Calculated properties

Q: What does LAK on r2SCAN geometries give for an O atom (bonded to 1 Ga and 3 Zn; 3.58 Å from the defect) at an O vacancy holding one H (charge -1; as H on metal; the missing O was bonded to 4 Zn; nearest metals Zn at 1.7 Å, Zn at 2.0 Å, Zn at 2.3 Å, Zn at 2.7 Å and Zn at 3.3 Å) in amorphous gallium zinc oxide with an atomic Ga:Zn ratio of 1:2 (remark: such values missed their lab check; a learned potential made the glass; it may ionize in a larger cell; metals trap two of the electrons, and in HSE06 such forms are almost never as stable as charge +1; includes a lasting rearrangement of the glass)?
A: The ¹⁷O quadrupolar coupling constant C_Q is 1.82 MHz.